With DFT (r2SCAN), we obtain for the Vac_La[0] defect (site 3 of 3) in La₇Bi₂SbN₂ (I4/mmm) (24-atom cell) an average outward displacement of the defect's nearest neighbors of 0.104 Å and a largest displacement of a host atom of 0.268 Å. With hybrid DFT (HSE06), we obtain for the (110) TaW₂Mo surface (F4̄3m) (6.7 Å film) a theoretical bandgap energy of 0.0 eV. With hybrid DFT (HSE06), we obtain for the Ca_Ba[0] defect (4-fold site) in Ba₃CaMg (Cmcm) (30-atom cell, from the pure elements) (remark: doubtful: it includes the strain energy of another functional's geometry) a ΔE_f of 0.0 eV. Calculations on the (001) RhGa₄ surface (P4̄2₁c) (13.0 Å film) with PBEsol+DMFT yield a maximum dynamically screened moment of a d shell in the paramagnetic state of 0.039 μB, a largest instantaneous d-electron local moment of 1.180 μB and a quasiparticle mass enhancement of 1.028. With SevenNet-0 (machine-learned potential), we obtain for I substituting for Te (next to 2 Pb and 4 Sn) in PbSnSTe (P1) (1 in 8) a ΔE_sub of -0.4 eV. Calculations on the Te_Sb defect in Cs₂AuSb (Cmcm) (1 in 8) with DFT (r2SCAN) yield a cell parameter a of 11.65 Å, a unit-cell edge length b of 8.086 Å, a unit-cell parameter c of 7.248 Å, an average bond length at the dopant site (2 nearest neighbors) of 2.955 Å and a change in cell volume per atom of -0.136 %. Calculations on an isolated sheet of Mg₂Al₂S₂Se₃ (P3̄m1) (2 layers) with HSE06+D3 yield a nearest-neighbor distance averaged over all atoms of 2.372 Å, a distance between the outermost atomic planes of 28.08 Å and an avg. interlayer spacing of 15.80 Å. Calculations on the Gaᵢ[0] defect in Ca₂ZnGa₄Al₃ (P4̄m2) (30-atom cell) with DFT (r2SCAN) yield a DOS near E_F (about ±0.4 eV) of 0.243 states/eV per atom. Calculations on ordered BaMgSi₀.₂₅Ge₀.₇₅ (Pm) with MACE-MPA-0 (machine-learned potential) yield a transverse wave speed c_T in a polycrystalline solid of 2.042 km/s and a Debye temperature Θ_D from the average sound velocity of 220.9 K. Calculations on the Nᵢ[0] defect in RuFeP₂ (Pmc2₁) (32-atom cell) with HISS yield a total spin moment m_s of the cell of 4.923 μB and a largest single-site spin moment (m_max) of 1.771 μB. With MACE-MPA-0 (machine-learned potential), we obtain for the (112̄0) Co₂Ni₇ surface (P3̄1m) (6.4 Å film) a γ_surf of 2.6 J/m2. Calculations on ordered Zn₁.₅Cd₀.₅TaN₃ (C2) with DFT (PBEsol) yield an average distance between Cd and its 6 nearest neighbours of 2.539 Å and an average distance between Zn and its 6 nearest neighbours of 2.350 Å.